When thermal ALD of Rh on Rh(111) from Rh(acac)3, then O2, then H2 (doses: 10 Pa for 2 s then 100 Pa for 10 s then 100 Pa for 10 s, with 5 s purges, acac: acetylacetonate) is calculated with a mean-field microkinetic model on rev-vdW-DF2 (worse than guessing on published processes) (remark: this model missed its lab check; the model has no sink for the precursor's carbon, so any that stays limits growth; no sign that the precursor is stable; the precursor may go on decomposing, so the real window may end far lower; the film may be impure), the upper bound of the ALD temperature window, 50–400 °C scan is 400 °C.
We ran a mean-field microkinetic model on optB88-vdW//rev-vdW-DF2 (worse than guessing on published processes) on thermal ALD of Ru on Ru(10-15) from Ru(acac)2(CO)2, then HCOOH (doses: 10 Pa for 2 s then 100 Pa for 10 s, with 5 s purges, acac: acetylacetonate) (remark: this model missed its lab check; every site acts as a step edge in the model; the precursor already loosens a ligand as it lands; the model has no sink for the precursor's carbon, so any that stays limits growth; no sign that the precursor is stable) and found that its upper bound of the ALD temperature window, 50–400 °C scan is 400 °C.
We ran a mean-field microkinetic model on rev-vdW-DF2 (worse than guessing on published processes) on thermal atomic layer deposition of Ir on Ir(111) using IrCl(CO)3, HI and H2, pulsed in that order (doses: 10 Pa for 2 s then 100 Pa for 10 s then 100 Pa for 10 s, with 5 s purges) (remark: this model missed its lab check; the model has no sink for the precursor's carbon, so any that stays limits growth; no sign that the precursor is stable; by-products leave only because the model's crowding weakens their binding) and found that its upper bound of the ALD temperature window, 50–400 °C scan is 225 °C.